Computed values

V_Pt^× (site 1 of 4) in Pt9ZnIn2 [P4/mmm, no. 123] (relative to the pure elements, supercell of 24 atoms) was studied in r²SCAN, where its E_form equals 1.7 eV.

Within HSE, V_Sn^× (next to 2 Si and 2 Sn) in Sn4GeSi3 [Amm2, no. 38] (relative to the pure elements, supercell of 32 atoms) (remark: doubtful: it includes the strain energy of another functional's geometry) is found to have an E_form of 3.1 eV.

Within HSE, a neutral Ga vacancy (5-fold site) in LaIrPdGa2 [P4/nmm] (30-atom cell, from the pure elements) (remark: doubtful: it includes the strain energy of another functional's geometry) is found to have an E_form of 1.9 eV.

V_Ta^× (site 2 of 3) in TiTa5W6 [C2/m, no. 12] (relative to the pure elements, supercell of 24 atoms) was studied in r²SCAN, where its E_form equals 5.0 eV.